Computed values

- CsAuI₂Br (I4/mmm): r2SCAN+rVV10 electron band mass 0.19 m_0
- Tl₃OAt (P6₃/mmc): r2SCAN+rVV10 electron band mass 0.24 m_0
- C₁₆H₁₂N₂S₂ (P2₁/m): r2SCAN+rVV10 electron band mass 3.50 m_0
- Cd(HF₂)₂ (Fddd): r²SCAN electron band mass 0.51 m_0
- SrGeF₆ (strontium hexafluorogermanate) (R3̄m): r²SCAN electron band mass 0.60 m_0
- Cs₂SrU₃Se₈ (R3m): r2SCAN+rVV10 electron band mass 3.30 m_0
- KNa₂AlH₆ (R3): r²SCAN electron band mass 0.51 m_0
- K₃AuGe₄ (Pmmn): r²SCAN electron band mass 0.57 m_0
- Na5SnAs3 (P21/c): r²SCAN electron band mass 0.14 m_0
- Rb₂Cd(SeO₃)₂ (R3̄m): r²SCAN electron band mass 0.72 m_0
- CsK2Mo3F12 (R-3m): r2SCAN+U electron band mass 1.60 m_0
- C₁₄H₁₆F₂O₂ (P1̄): r2SCAN+rVV10 electron band mass 5.30 m_0